Computed values

formula  symmetry  case  method  smallest HSE06 direct gap between the first and second conduction bands near the band edge (up to 5 eV) [eV]
Ga₂MgGeN₄  I4̄2m  -  DFT-HSE06  1.00
BeSi₄O₉  Aem2  -  DFT-HSE06  1.06
Al₆Be₈Mg₃Ge₂N₁₆  P3̄m1  -  DFT-HSE06  0.25
johachidolite (AlCaB₃O₇)  -  -  DFT-HSE06  0.49
CdBi₂O₄  I4/mmm  -  DFT-HSE06  2.72
InAlO3  R3c  -  DFT-HSE06  2.24
Ba₅As₃O₁₂F  P6₃/m  carriers: electrons  DFT-HSE06  1.31
Ca3CdO4  Cmmm  -  DFT-HSE06  1.66